formula; space group; theory; remark; result
W3Rh5; Amm2; HSE06; doubtful: the average over energy may be far from the value at the Fermi level itself, and can even change the other way; density of states within about 0.2 eV of the Fermi level 0.584 states/eV per atom
CaAu2P; Cm; TM; -; "density of states within about 0.2 eV of the Fermi level 0.437 states/eV per atom; mean Fermi velocity 4.335 10⁵ m/s"
Nb3W5; Cmmm; r²SCAN; -; density of states within about 0.2 eV of the Fermi level 0.441 states/eV per atom
Au2Cu3In; P-62m; rSCAN; -; density of states within about 0.2 eV of the Fermi level 0.323 states/eV per atom